Simulation summary

Q: What does r2SCAN meta-GGA give for RhBO3 (Pnma, no. 62)?
A: The B_0 is 220 GPa.

Q: What does r2SCAN+U give for Y7Ni8TiOF39 (P2, no. 3)?
A: The largest site-resolved magnetic moment is 1.75 μ_B, the μ_0M is 0.00 T and the min(E_non-FM) − E_FM is -8 meV per magnetic atom.

Task: estimate the r2SCAN meta-GGA result for the (112) surface of Tm3Pt2Ga9 (Immm).
Answer: work function Φ 3.9 eV

Q: What does r2SCAN meta-GGA give for ScHf11N12S6 (P31m, no. 157)?
A: The V/N is 14 A^3/atom.

Q: What does r2SCAN meta-GGA give for Sr8MgGe4Ta3O24 (Pm-3m)?
A: The heat of formation is -2.9 eV atom⁻¹.

Task: estimate the r2SCAN meta-GGA result for ordered CoGa0.25Al0.75 (Im-3m, no. 229).
Answer: largest site-resolved magnetic moment 0.65 μ_B, μ_0M 0.00 T, magnitude of the spin polarization at the Fermi level 0.00 % and min(E_non-FM) − E_FM -8 meV per magnetic atom

Q: What does r2SCAN+rVV10 give for As6S5 (P1, no. 1)?
A: The heat of formation is -0.1 eV atom⁻¹.

Task: estimate the HSE06 hybrid DFT result for pyrochlore Bi2Pt2O7.
Answer: calculated energy gap 2.1 eV

Q: What does r2SCAN+rVV10 give for Sc3Ge6SbTe12 (P-1, no. 2)?
A: The magnetic moment is 0.0 μ_B/atom.

Q: What does r2SCAN meta-GGA give for Ti4Ga2C3 (R-3m, no. 166)?
A: The V/N is 13 A^3/atom.

Q: What does HSE06 hybrid DFT give for RuCd7As16 (I222)?
A: The calculated energy gap is 0.9 eV.

Task: estimate the r2SCAN meta-GGA result for InSn4Te (R-3m, no. 166).
Answer: magnetic moment 0.0 μ_B/atom